DFT results

DD-r2SCAN predicts that a Si-on-N antisite next to a N monovacancy in beta-N₄Si₃ (first N site 3-coordinate by Si, mean 1.73 Å, second N site 3-coordinate by Si, mean 1.74 Å, spin-only moments 1 μB (charge +1) and 0 μB (charge 0), charge 0 in a higher-lying local minimum) has a donor level (+/0) above Ev of 2.65 eV and a donor level (+/0) below Ec of 4.31 eV.

DD-RSH-CAM predicts that a Fe-on-C substitution in 4H-CSi (substitutional site 2a, coordination number 4 with Si ligands, mean bond length at the site 1.89 Å) (remark: less sure for a partly filled d or f shell; this method missed its lab check) has an acceptor level (0/−) above Ev of 2.95 eV and an acceptor level (0/−) below Ec of 0.39 eV.